{"compound": "Zn2Cd3MgTe2Se4", "space_group": "Cm", "method": "DFT-HSE06", "mixing energy relative to MgCd3Zn2Se6 and MgCd3Zn2Te6 in the Cm structure [meV/atom]": 14.45}